## isolated Cu adatom at the B-type step (triangular microfacet) on Co(0001)
RPBE results
nearest-neighbour distance to Co at the foot of the step: 2.45 Å
net Bader charge at the bottom of the step: -0.04 e
absolute Hirshfeld spin moment at the foot of the step: 0.07 Bohr magnetons